Computed values

According to LDA, the point defect V_Ge (q = 0) (site 7 of 9) in ordered Sn0.0625Ge0.5625Si0.375 [R3m, No. 160] (48-atom cell, from the pure elements) (remark: doubtful: it includes the strain energy of another functional's geometry) has a defect formation energy of 2.45 eV.
According to SevenNet-l3i5 (machine-learned potential), the point defect Li_Si (q = 0) in lithium metasilicate [Cmc21, No. 36] (36-atom cell, from the pure elements) (remark: doubtful: this method may have relaxed the cell to another structure than the given one) has a defect formation energy of 7.33 eV.
At the HSE06 level, the point defect v_C (q = 0) in C2SiV3 [P63/mmc, No. 194] (48-atom cell, from the pure elements) (remark: doubtful: it includes the strain energy of another functional's geometry) shows a defect formation energy of 0.65 eV.
At the HSE06 level, a neutral Sb vacancy (6-fold site) in BaPd6Sb4 [P-6m2] (33-atom cell, from the pure elements) (remark: doubtful: it includes the strain energy of another functional's geometry) shows a defect formation energy of 1.44 eV.
According to vdW-DF2, the point defect V_O (q = 0) (site 3 of 4) in Al2Hf3O12Sr3 [R3, No. 146] (40-atom cell, from the pure elements) (remark: doubtful: it includes the strain energy of another functional's geometry) has a defect formation energy of 6.95 eV.
At the r²SCAN level, the point defect Sn_Fe (q = 0) (next to 8 Fe and 3 Sn) in Fe5Sn [P-3m1, No. 164] (36-atom cell, Sn-rich) (remark: doubtful: it includes the strain energy of another functional's geometry) shows a defect formation energy of 2.61 eV.
According to LDA, the point defect V_Si (q = 0) in Ni2NpSi2 [I4/mmm, No. 139] (40-atom cell, from the pure elements) (remark: doubtful: it includes the strain energy of another functional's geometry) has a defect formation energy of 3.14 eV.
According to PBEsol, the point defect Ti_i (q = 0) in FeS6Ti3 [P-31c, No. 163] (40-atom cell, from the pure elements) has a defect formation energy of -2.45 eV.
According to rev-vdW-DF2, the point defect Pt_Se (q = 0) (site 3 of 4) in Pt2Se8SnTi [C2/m, No. 12] (24-atom cell, from the pure elements) (remark: doubtful: it includes the strain energy of another functional's geometry) has a defect formation energy of 1.12 eV.
At the r²SCAN level, the point defect Al_i (q = 0) in Al2Ga6NP7 [Cm, No. 8] (48-atom cell, from the pure elements) shows a defect formation energy of 4.01 eV.
According to PET-OMat-S (machine-learned potential), the point defect S_Al (q = 0) in AlCaCu2S4 [I-42m, No. 121] (32-atom cell, from the pure elements) has a defect formation energy of 4.34 eV.
At the r2SCAN+D3(BJ)-ATM+SOC level, the point defect V_Ga (q = 0) (next to 1 Ga, 1 Ir and 7 Sc) in Ga3IrSc3 [C2/m, No. 12] (42-atom cell, from the pure elements) (remark: doubtful: it includes the strain energy of another functional's geometry) shows a defect formation energy of 1.70 eV.